Simulation summary

Compound, Space group, Theory, Result
half-Heusler HfRhBi, -, r²SCAN, rms vibrational amplitude of hafnium along a single axis at T = 298 K 0.067 Å; rms vibrational amplitude of rhodium along a single axis at T = 298 K 0.069 Å; rms vibrational amplitude of bismuth along a single axis at T = 298 K 0.068 Å
ScNbIr2Bi2, Pmn21, r²SCAN, rms vibrational amplitude of scandium along a single axis at T = 298 K 0.074 Å; rms vibrational amplitude of niobium along a single axis at T = 298 K 0.063 Å; rms vibrational amplitude of iridium along a single axis at T = 298 K 0.066 Å; rms vibrational amplitude of bismuth along a single axis at T = 298 K 0.067 Å
La3TiSb5, P63/mcm, r²SCAN+rVV10, rms vibrational amplitude of lanthanum along a single axis at T = 298 K 0.090 Å; rms vibrational amplitude of titanium along a single axis at T = 298 K 0.089 Å; rms vibrational amplitude of antimony along a single axis at T = 298 K 0.088 Å
SrRh2B2, Fddd, r²SCAN, rms vibrational amplitude of strontium along a single axis at T = 298 K 0.084 Å; rms vibrational amplitude of rhodium along a single axis at T = 298 K 0.063 Å; rms vibrational amplitude of boron along a single axis at T = 298 K 0.081 Å
Ca2ZnN2, I4/mmm, r²SCAN, rms vibrational amplitude of calcium along a single axis at T = 298 K 0.079 Å; rms vibrational amplitude of zinc along a single axis at T = 298 K 0.085 Å; rms vibrational amplitude of nitrogen along a single axis at T = 298 K 0.085 Å
Sr2TmRuO6, P21/c, r²SCAN, rms vibrational amplitude of strontium along a single axis at T = 298 K 0.087 Å; rms vibrational amplitude of thulium along a single axis at T = 298 K 0.059 Å; rms vibrational amplitude of ruthenium along a single axis at T = 298 K 0.052 Å; rms vibrational amplitude of oxygen along a single axis at T = 298 K 0.089 Å
europium(II) hydride (EuH2), Pnma, r²SCAN, rms vibrational amplitude of europium along a single axis at T = 298 K 0.092 Å; rms vibrational amplitude of hydrogen along a single axis at T = 298 K 0.163 Å
MnCrVSe4, Cm, r²SCAN, rms vibrational amplitude of manganese along a single axis at T = 298 K 0.101 Å; rms vibrational amplitude of chromium along a single axis at T = 298 K 0.086 Å; rms vibrational amplitude of vanadium along a single axis at T = 298 K 0.092 Å; rms vibrational amplitude of selenium along a single axis at T = 298 K 0.089 Å
Ca2HfVO6, P21/c, r²SCAN+U, rms vibrational amplitude of calcium along a single axis at T = 298 K 0.084 Å; rms vibrational amplitude of hafnium along a single axis at T = 298 K 0.057 Å; rms vibrational amplitude of vanadium along a single axis at T = 298 K 0.059 Å; rms vibrational amplitude of oxygen along a single axis at T = 298 K 0.080 Å
Ti10Ga6N, P-31m, r²SCAN, rms vibrational amplitude of titanium along a single axis at T = 298 K 0.074 Å; rms vibrational amplitude of gallium along a single axis at T = 298 K 0.079 Å; rms vibrational amplitude of nitrogen along a single axis at T = 298 K 0.071 Å
AgMn2InTe4, I-42m, r²SCAN+rVV10, rms vibrational amplitude of silver along a single axis at T = 298 K 0.178 Å; rms vibrational amplitude of manganese along a single axis at T = 298 K 0.145 Å; rms vibrational amplitude of indium along a single axis at T = 298 K 0.137 Å; rms vibrational amplitude of tellurium along a single axis at T = 298 K 0.135 Å
CaY2Ge4O12, Cmme, r²SCAN, rms vibrational amplitude of calcium along a single axis at T = 298 K 0.096 Å; rms vibrational amplitude of yttrium along a single axis at T = 298 K 0.076 Å; rms vibrational amplitude of germanium along a single axis at T = 298 K 0.068 Å; rms vibrational amplitude of oxygen along a single axis at T = 298 K 0.088 Å
BaMnSe2, P21/c, r²SCAN+rVV10, rms vibrational amplitude of barium along a single axis at T = 298 K 0.111 Å; rms vibrational amplitude of manganese along a single axis at T = 298 K 0.115 Å; rms vibrational amplitude of selenium along a single axis at T = 298 K 0.115 Å
K(HF)(H2PO4), P21/c, r²SCAN, rms vibrational amplitude of potassium along a single axis at T = 298 K 0.163 Å; rms vibrational amplitude of hydrogen along a single axis at T = 298 K 0.182 Å; rms vibrational amplitude of phosphorus along a single axis at T = 298 K 0.125 Å; rms vibrational amplitude of oxygen along a single axis at T = 298 K 0.153 Å; rms vibrational amplitude of fluorine along a single axis at T = 298 K 0.212 Å
double perovskite Sr2DySbO6, -, r²SCAN, rms vibrational amplitude of strontium along a single axis at T = 298 K 0.086 Å; rms vibrational amplitude of dysprosium along a single axis at T = 298 K 0.060 Å; rms vibrational amplitude of antimony along a single axis at T = 298 K 0.052 Å; rms vibrational amplitude of oxygen along a single axis at T = 298 K 0.089 Å
TiFeRuGe, F-43m, r²SCAN, rms vibrational amplitude of titanium along a single axis at T = 298 K 0.057 Å; rms vibrational amplitude of iron along a single axis at T = 298 K 0.058 Å; rms vibrational amplitude of ruthenium along a single axis at T = 298 K 0.052 Å; rms vibrational amplitude of germanium along a single axis at T = 298 K 0.060 Å
reedmergnerite (NaSi3BO8), -, r²SCAN, rms vibrational amplitude of sodium along a single axis at T = 298 K 0.140 Å; rms vibrational amplitude of silicon along a single axis at T = 298 K 0.068 Å; rms vibrational amplitude of boron along a single axis at T = 298 K 0.075 Å; rms vibrational amplitude of oxygen along a single axis at T = 298 K 0.094 Å
CaCuSF, P4/nmm, r²SCAN, rms vibrational amplitude of calcium along a single axis at T = 298 K 0.089 Å; rms vibrational amplitude of copper along a single axis at T = 298 K 0.131 Å; rms vibrational amplitude of sulfur along a single axis at T = 298 K 0.089 Å; rms vibrational amplitude of fluorine along a single axis at T = 298 K 0.092 Å
zinc rhodium oxide spinel, -, r²SCAN, rms vibrational amplitude of zinc along a single axis at T = 298 K 0.073 Å; rms vibrational amplitude of rhodium along a single axis at T = 298 K 0.053 Å; rms vibrational amplitude of oxygen along a single axis at T = 298 K 0.068 Å
K3AsSe3, P213, r²SCAN+rVV10, rms vibrational amplitude of potassium along a single axis at T = 298 K 0.168 Å; rms vibrational amplitude of arsenic along a single axis at T = 298 K 0.154 Å; rms vibrational amplitude of selenium along a single axis at T = 298 K 0.156 Å
manganous phosphate (Mn3(PO4)2), P21/c, r²SCAN+U, rms vibrational amplitude of manganese along a single axis at T = 298 K 0.096 Å; rms vibrational amplitude of phosphorus along a single axis at T = 298 K 0.074 Å; rms vibrational amplitude of oxygen along a single axis at T = 298 K 0.099 Å
Cu3TaSe2S2, Cmm2, r²SCAN, rms vibrational amplitude of copper along a single axis at T = 298 K 0.121 Å; rms vibrational amplitude of tantalum along a single axis at T = 298 K 0.079 Å; rms vibrational amplitude of selenium along a single axis at T = 298 K 0.100 Å; rms vibrational amplitude of sulfur along a single axis at T = 298 K 0.100 Å
thiospinel Ni2CoS4, Fd-3m, r²SCAN, rms vibrational amplitude of nickel along a single axis at T = 298 K 0.072 Å; rms vibrational amplitude of cobalt along a single axis at T = 298 K 0.076 Å; rms vibrational amplitude of sulfur along a single axis at T = 298 K 0.078 Å
thallium dodecahydro-closo-dodecaborate (Tl2B12H12), Fm-3, r²SCAN, rms vibrational amplitude of thallium along a single axis at T = 298 K 0.199 Å; rms vibrational amplitude of boron along a single axis at T = 298 K 0.160 Å; rms vibrational amplitude of hydrogen along a single axis at T = 298 K 0.218 Å
tetragonal spinel zinc germanate, -, r²SCAN, rms vibrational amplitude of zinc along a single axis at T = 298 K 0.074 Å; rms vibrational amplitude of germanium along a single axis at T = 298 K 0.058 Å; rms vibrational amplitude of oxygen along a single axis at T = 298 K 0.070 Å
stannite Cu2CdSnSe4, I-42m, r²SCAN, rms vibrational amplitude of copper along a single axis at T = 298 K 0.143 Å; rms vibrational amplitude of cadmium along a single axis at T = 298 K 0.132 Å; rms vibrational amplitude of tin along a single axis at T = 298 K 0.103 Å; rms vibrational amplitude of selenium along a single axis at T = 298 K 0.110 Å
LaAu3Sc4O12, Im-3, r²SCAN, rms vibrational amplitude of lanthanum along a single axis at T = 298 K 0.069 Å; rms vibrational amplitude of gold along a single axis at T = 298 K 0.057 Å; rms vibrational amplitude of scandium along a single axis at T = 298 K 0.065 Å; rms vibrational amplitude of oxygen along a single axis at T = 298 K 0.074 Å
LuGaO3, P63cm, r²SCAN, rms vibrational amplitude of lutetium along a single axis at T = 298 K 0.059 Å; rms vibrational amplitude of gallium along a single axis at T = 298 K 0.061 Å; rms vibrational amplitude of oxygen along a single axis at T = 298 K 0.069 Å
Ta3Si, P42/n, r²SCAN, rms vibrational amplitude of tantalum along a single axis at T = 298 K 0.058 Å; rms vibrational amplitude of silicon along a single axis at T = 298 K 0.062 Å
Ni2Ge3O8, C2/m, r²SCAN+U, rms vibrational amplitude of nickel along a single axis at T = 298 K 0.066 Å; rms vibrational amplitude of germanium along a single axis at T = 298 K 0.058 Å; rms vibrational amplitude of oxygen along a single axis at T = 298 K 0.068 Å
ZrIrSb, F-43m, r²SCAN, rms vibrational amplitude of zirconium along a single axis at T = 298 K 0.059 Å; rms vibrational amplitude of iridium along a single axis at T = 298 K 0.060 Å; rms vibrational amplitude of antimony along a single axis at T = 298 K 0.062 Å
NaBaAlS3, Pnma, r²SCAN, rms vibrational amplitude of sodium along a single axis at T = 298 K 0.175 Å; rms vibrational amplitude of barium along a single axis at T = 298 K 0.111 Å; rms vibrational amplitude of aluminum along a single axis at T = 298 K 0.105 Å; rms vibrational amplitude of sulfur along a single axis at T = 298 K 0.116 Å